Simulation summary

Crystal & System & Theory & pre-kick mean N-Cu bond length to the surface [Å] & pre-kick Bader charge of the kicked N [e] & Mean Bader charge on the bonded Cu neighbors before the kick [e] \\
\hline
clean Cu(110) + 16.7 N/nm² & recoil ejection of N from the surface, kick along the outward normal to the N atom, which has 4 N-Cu bonds to the surface and lies 0.05 Å below the highest atom, 0.72 nm² cell at 0 K & r2SCAN & 1.82 & -1.14 & 0.54 \\